| Crystal | Space group | Method | Result |
|---|---|---|---|
| RbSbO(OH)4 | P-1 | r2SCAN shifted to the HSE06 gap | refractive index at long wavelengths 1.61; electronic permittivity 2.60; refractive index at 589 nm 1.63; birefringence at long wavelengths 0.024; birefringence at 589 nm 0.025; Abbe number 58 |
| C5H11MnNO6 | Cc | r2SCAN+U+rVV10 shifted to the HSE06 gap | refractive index at long wavelengths 1.56; electronic permittivity 2.43; refractive index at 589 nm 1.57; birefringence at long wavelengths 0.050; birefringence at 589 nm 0.053; Abbe number 56 |
| C3H3CsN2O3S | P21/c | r2SCAN+rVV10 shifted to the HSE06 gap | refractive index at long wavelengths 1.67; electronic permittivity 2.78; refractive index at 589 nm 1.69; birefringence at long wavelengths 0.087; birefringence at 589 nm 0.095; Abbe number 46 |
| ZnGaAsS | R3m | r2SCAN shifted to the HSE06 gap | refractive index at long wavelengths 2.74; electronic permittivity 7.53; refractive index at 589 nm 3.03; birefringence at long wavelengths 0.091; birefringence at 589 nm 0.173; onset of direct absorption at 1 per μm 2.04 eV |
| LiTlHgF6 | P-31c | r2SCAN shifted to the HSE06 gap | refractive index at long wavelengths 1.64; electronic permittivity 2.70; refractive index at 589 nm 1.67; birefringence at long wavelengths 0.032; birefringence at 589 nm 0.033; Abbe number 32 |
| ZnIrF6 | R-3 | r2SCAN shifted to the HSE06 gap | refractive index at long wavelengths 1.71; electronic permittivity 2.92; refractive index at 589 nm 1.92; birefringence at long wavelengths 0.044; birefringence at 589 nm 0.307; onset of direct absorption at 1 per μm 2.12 eV |
| CaIn2I2Br2 | C2/m | r2SCAN+rVV10 shifted to the HSE06 gap | refractive index at long wavelengths 2.19; electronic permittivity 4.82; refractive index at 589 nm 2.33; birefringence at long wavelengths 0.093; birefringence at 589 nm 0.131; Abbe number 11 |
| Ca3Cu2O4I2 | I4/mmm | r2SCAN+rVV10 shifted to the HSE06 gap | refractive index at long wavelengths 2.29; electronic permittivity 5.27; refractive index at 589 nm 2.62; birefringence at long wavelengths 0.384; birefringence at 589 nm 0.727; onset of direct absorption at 1 per μm 2.60 eV |